First-principles data

Within PBEsol, GaBPSb in #156 (-3% uniaxial strain along [0001]) (remark: doubtful) is found to have a σ_uniaxial (tensile > 0) of -7.520 GPa. B1 sodium iodide (at 0.5 GPa) was studied in LDA, where its m_e* equals 0.25 m₀.